Computed values

bare W(110) versus amorphous Si3N4 with 4.3 F and 4.3 NH per nm², initial uptake of tetrakis(dimethylamido)hafnium with no inhibitor, p$_{precursor}$ = 10 Pa / transition-state theory on rev-vdW-DF2//r²SCAN+rVV10 (no better than guessing on published processes) (remark: this method missed its lab check on sticking probabilities; first steps on ideal surfaces, not a film's selectivity; one patch of a glass that a learned potential made; the limits are for a further step that takes 1 s or no time; the slab has a lower form; this approach missed its lab check on selectivity; uptake on W(110) may be too high) / lower limit of log10 of the uptake rate on W(110) over that on fluorinated Si3N4 (150 °C): 1.5 / lower limit of log10 of the uptake rate on W(110) over that on fluorinated Si3N4 (250 °C): 3.0 / lower limit of log10 of the uptake rate on W(110) over that on fluorinated Si3N4 (350 °C): 4.0 / upper limit of log10 of the uptake rate on W(110) over that on fluorinated Si3N4 (150 °C): 3.1 / upper limit of log10 of the uptake rate on W(110) over that on fluorinated Si3N4 (250 °C): 4.4 / upper limit of log10 of the uptake rate on W(110) over that on fluorinated Si3N4 (350 °C): 5.3